Computed values

At the r2SCAN meta-GGA level, Cs2CO3 (P21/c) shows a highest zone-centre vibrational wavenumber excluding the longitudinal-optical (LO) shift of 1424 cm^-1, a position of the strongest Raman peak between 120 and 400 cm⁻¹ of 124 cm^-1, a Raman efficiency of the most intense line between 120 and 400 cm⁻¹ of 23.9 10⁻⁹ per cm and steradian, a total Raman scattering efficiency in the 120–400 cm⁻¹ range (excluding LO modes) of 60.3 10⁻⁹ per cm and steradian and a fraction of the full spectrum's integrated Raman intensity due to the strongest line from 120 to 400 cm⁻¹ of 14 %.

At the r2SCAN meta-GGA level, tantalum dihydride (P63mc) shows a highest zone-centre vibrational wavenumber excluding the longitudinal-optical (LO) shift of 1525 cm^-1, a lowest optic-mode frequency ω_opt,min of 72 cm^-1 and an in-phase vibration frequency of H and its periodic replicas of 1253 cm^-1.